Simulation summary

formula	theory	remark	result
a single Pt adatom at a B step (with a triangular microfacet) of Ir(111)	transition-state theory on PBEsol with r2SCAN+rVV10's prefactor	the same calculation in r2SCAN+rVV10 missed its lab check on barriers	rate per path of hopping along the step's foot (25 °C) 0.00015 s⁻¹; rate per path of hopping along the step's foot (100 °C) 0.25 s⁻¹; rate per path of hopping along the step's foot (250 °C) 1100 s⁻¹; rate per path of hopping along the step's foot (400 °C) 120000 s⁻¹
isolated Mg adatom at the A-type step (square microfacet) of Ru(0001)	transition-state theory on RPBE with PBEsol's prefactor	the same calculation in r2SCAN+rVV10 missed its lab check on barriers	rate per path of hopping along the step's foot (25 °C) 9.2e+07 s⁻¹; rate per path of hopping along the step's foot (100 °C) 8e+08 s⁻¹; rate per path of hopping along the step's foot (250 °C) 9.4e+09 s⁻¹; rate per path of hopping along the step's foot (400 °C) 3.7e+10 s⁻¹
isolated Cu adatom at the A-type step (square microfacet) of Au(111)	transition-state theory on PBEsol with r2SCAN+rVV10's prefactor	the same calculation in r2SCAN+rVV10 missed its lab check on barriers	rate per path of hopping along the step's foot (25 °C) 150 s⁻¹; rate per path of hopping along the step's foot (100 °C) 19000 s⁻¹; rate per path of hopping along the step's foot (250 °C) 4.9e+06 s⁻¹; rate per path of hopping along the step's foot (400 °C) 1.1e+08 s⁻¹
single Ta adatom at a densely packed step edge of Rh(100)	transition-state theory on r2SCAN+rVV10 with PBEsol's prefactor	this method missed its lab check on barriers; the program warned about an electronic state; the slab's magnetism may be an artefact	rate per path of hopping along the step's foot (25 °C) 0.0017 s⁻¹; rate per path of hopping along the step's foot (100 °C) 2.1 s⁻¹; rate per path of hopping along the step's foot (250 °C) 6600 s⁻¹; rate per path of hopping along the step's foot (400 °C) 580000 s⁻¹
one adsorbed Ti atom at a B-type step (triangular, {111}-like step face) on Ti(0001)	transition-state theory on r2SCAN+rVV10 with PBEsol's prefactor	this method missed its lab check on barriers; functionals disagree on its spin	rate per path of hopping along the step's foot (25 °C) 1.1e+10 s⁻¹; rate per path of hopping along the step's foot (100 °C) 3.3e+10 s⁻¹; rate per path of hopping along the step's foot (250 °C) 1.2e+11 s⁻¹
isolated Ag adatom at the A-type step (square microfacet) of Os(0001)	transition-state theory on r2SCAN+rVV10	this method missed its lab check on barriers	rate per path of hopping along the step's foot (25 °C) 1.7e+06 s⁻¹; rate per path of hopping along the step's foot (100 °C) 3.1e+07 s⁻¹; rate per path of hopping along the step's foot (250 °C) 8.6e+08 s⁻¹; rate per path of hopping along the step's foot (400 °C) 5.4e+09 s⁻¹
single In adatom at a densely packed step edge of W(110)	transition-state theory on PBEsol with r2SCAN+rVV10's prefactor	the same calculation in r2SCAN+rVV10 missed its lab check on barriers	rate per path of hopping along the step's foot (25 °C) 4e+07 s⁻¹; rate per path of hopping along the step's foot (100 °C) 3.5e+08 s⁻¹; rate per path of hopping along the step's foot (250 °C) 4.1e+09 s⁻¹; rate per path of hopping along the step's foot (400 °C) 1.6e+10 s⁻¹
single Zr adatom at a densely packed step edge of Nb(110)	transition-state theory on RPBE with PBEsol's prefactor	the same calculation in r2SCAN+rVV10 missed its lab check on barriers; the slab's magnetism may be an artefact	rate per path of hopping along the step's foot (25 °C) 4.4e+07 s⁻¹; rate per path of hopping along the step's foot (100 °C) 3.8e+08 s⁻¹; rate per path of hopping along the step's foot (250 °C) 4.5e+09 s⁻¹; rate per path of hopping along the step's foot (400 °C) 1.8e+10 s⁻¹
individual Nb adatom at the Pt(111) B-step with triangular microfacets	transition-state theory on r2SCAN+rVV10 with PBEsol's prefactor	this method missed its lab check on barriers; the adatom is metastable, as it's lower once it enters or rearranges the surface; the slab's magnetism may be an artefact	rate per path of hopping along the step's foot (25 °C) 44 s⁻¹; rate per path of hopping along the step's foot (100 °C) 6400 s⁻¹; rate per path of hopping along the step's foot (250 °C) 1.8e+06 s⁻¹; rate per path of hopping along the step's foot (400 °C) 4.2e+07 s⁻¹
individual Mg adatom at the Pd(111) B-step with triangular microfacets	transition-state theory on PBEsol	the same calculation in r2SCAN+rVV10 missed its lab check on barriers; the program warned about an electronic state	rate per path of hopping along the step's foot (25 °C) 1.7e+08 s⁻¹; rate per path of hopping along the step's foot (100 °C) 1.2e+09 s⁻¹; rate per path of hopping along the step's foot (250 °C) 1.1e+10 s⁻¹; rate per path of hopping along the step's foot (400 °C) 3.8e+10 s⁻¹
a single Al adatom at a close-packed step of Ag(100)	transition-state theory on r2SCAN+rVV10	this method missed its lab check on barriers	rate per path of hopping along the step's foot (25 °C) 490000 s⁻¹; rate per path of hopping along the step's foot (100 °C) 1.3e+07 s⁻¹; rate per path of hopping along the step's foot (250 °C) 5.3e+08 s⁻¹; rate per path of hopping along the step's foot (400 °C) 4.2e+09 s⁻¹